First-principles data

- TiO₂ (anatase, 8 f.u.) with Mg on 1 of the Ti sites and F on 2 of the O sites, minimum-energy configuration among those examined, no residual stress, sp. gr. Cm: r2SCAN+rVV10 (remark: not checked against measurements) mean distance between titanium and its coordinating neighbours 1.934 Å, smallest nearest-neighbor distance around Ti 1.787 Å, CN_eff(Ti) 5.7, largest Ti displacement magnitude u_max from ideal positions 0.16 Å, mean distance between magnesium and its coordinating neighbours 2.005 Å, smallest nearest-neighbor distance around Mg 1.920 Å